Simulation summary

According to r²SCAN, NiAl [Pm-3m] (in tension along [100], other stresses relaxed) (remark: past the first instability in r2SCAN) has a ρv² of the slowest elastic wave at 40% elongation of -5.4 GPa, a ρv² of the slowest elastic wave at 42.5% elongation of -10.2 GPa, a ρv² of the slowest elastic wave at 47.5% elongation of -23.0 GPa and a ρv² of the slowest elastic wave at 52.5% elongation of -37.7 GPa.